Q: What does r²SCAN give for lattice diffusion of Mn in Cu (remark: this method missed its lab check)?
A: The migration energy of the Mn–vacancy pair on Cu sites is 0.76 eV.